When an O atom (neighbours Zn at 1.97 Å (which has 4 O), In at 2.23 Å (5 O), In at 2.27 Å (5 O), In at 2.33 Å (6 O); 2.8 Å from the defect) at interstitial H (charge -1; as H on metal; nearest metals In at 1.7 Å, In at 1.8 Å, In at 2.7 Å, Zn at 3.4 Å and Zn at 3.6 Å) in a-InZnO (In:Zn = 5:1) is calculated with HSE06 on r2SCAN geometries (remark: such values missed their lab check; a learned potential made the glass; usually not the lowest form at this charge; the sign means little, as η is near 1), the C_Q(¹⁷O) is 1.54 MHz and the EFG asymmetry parameter η is 0.93.
When an O atom (bonded to 1 Ga and 3 Zn; 3.18 Å from the defect) at interstitial H (charge -1; as a hydroxyl; nearest metals Zn at 2.6 Å, Zn at 2.6 Å, Zn at 2.6 Å, Ga at 2.7 Å and Zn at 2.7 Å) in amorphous multicomponent oxide with In, Ga and Zn cations in a mole ratio of 1:3:6 is calculated with DFT-r2SCAN (remark: such values missed their lab check; a learned potential made the glass; metals trap two of the electrons, and in HSE06 such forms are almost never as stable as charge +1; includes a lasting rearrangement of the glass; the sign means little, as η is near 1), the C_Q(¹⁷O) is 3.61 MHz and the EFG asymmetry parameter η is 0.90.
When an O atom (bonded to 3 In and 1 Ga; 3.79 Å from the defect) (the lower in coupling of 2 such) at interstitial H (charge +1; as a hydroxyl; nearest metals In at 2.5 Å, In at 2.6 Å, In at 2.8 Å, Ga at 2.8 Å and In at 3.1 Å) in a-InGaO (In:Ga = 2:1) is calculated with HSE06 on r2SCAN geometries (remark: such values missed their lab check; a learned potential made the glass; the sign means little, as η is near 1), the C_Q(¹⁷O) is -1.85 MHz.
We ran DFT-r2SCAN on an O atom (bonded to 3 In and 1 Zn; 3.95 Å from the defect) at interstitial H (charge -1; as a hydroxyl; nearest metals Zn at 2.3 Å, In at 2.5 Å, Ga at 2.8 Å, In at 3.0 Å and Zn at 3.2 Å) in amorphous multicomponent oxide with In, Ga and Zn cations in a mole ratio of 5:1:6 (remark: such values missed their lab check; a learned potential made the glass; it may ionize in a larger cell; metals trap two of the electrons, and in HSE06 such forms are almost never as stable as charge +1; includes a lasting rearrangement of the glass) and found that its C_Q(¹⁷O) is -1.62 MHz and its EFG asymmetry parameter η is 0.79.